Calculated properties

Zr6PtAs2 in P-62m, No. 189
functional: r2SCAN meta-GGA
N(E_F) including spin-orbit coupling: 0.62 per eV per atom

Co2Sb3 in R-3c, No. 167
functional: r2SCAN meta-GGA
N(E_F) including spin-orbit coupling: 0.55 per eV per atom

Y7RuI12 in R-3, No. 148
functional: r2SCAN+rVV10
N(E_F) including spin-orbit coupling: 0.26 per eV per atom

Sr3Au2Sn in P4/mmm, No. 123
functional: r2SCAN meta-GGA
N(E_F) including spin-orbit coupling: 0.56 per eV per atom

SrAu2P in I-4m2, No. 119
functional: r2SCAN meta-GGA
N(E_F) including spin-orbit coupling: 0.49 per eV per atom

Pd2Pt5Al in Pbam, No. 55
functional: r2SCAN meta-GGA
N(E_F) including spin-orbit coupling: 1.01 per eV per atom

LiYPb2 in P4/mmm, No. 123
functional: r2SCAN meta-GGA
N(E_F) including spin-orbit coupling: 0.31 per eV per atom

Pd2VTe3 in P21/m, No. 11
functional: r2SCAN+rVV10
N(E_F) including spin-orbit coupling: 0.56 per eV per atom

La2Pt3Al5 in Cmc21, No. 36
functional: r2SCAN meta-GGA
N(E_F) including spin-orbit coupling: 0.49 per eV per atom
E_coh with spin-orbit coupling: 5.11 eV atom⁻¹

Rb3Sc3SnSe8 in R-3m
functional: r2SCAN+rVV10
N(E_F) including spin-orbit coupling: 0.007 per eV per atom

MgPd7Au4 in P-1, No. 2
functional: r2SCAN meta-GGA
N(E_F) including spin-orbit coupling: 0.49 per eV per atom

WRhPt3 in C2/c
functional: r2SCAN meta-GGA
N(E_F) including spin-orbit coupling: 0.86 per eV per atom
E_coh with spin-orbit coupling: 5.89 eV atom⁻¹

Ca3Mg2Au2P4 in P-3m1, No. 164
functional: r2SCAN meta-GGA
N(E_F) including spin-orbit coupling: 0.014 per eV per atom

BaSrPt4Sn2 in P-6m2, No. 187
functional: r2SCAN meta-GGA
N(E_F) including spin-orbit coupling: 0.45 per eV per atom

Hf3Ir2Sn3 in P-62m
functional: r2SCAN meta-GGA
N(E_F) including spin-orbit coupling: 0.49 per eV per atom

Sr4AuGa in P4/mmm, No. 123
functional: r2SCAN+rVV10
N(E_F) including spin-orbit coupling: 0.62 per eV per atom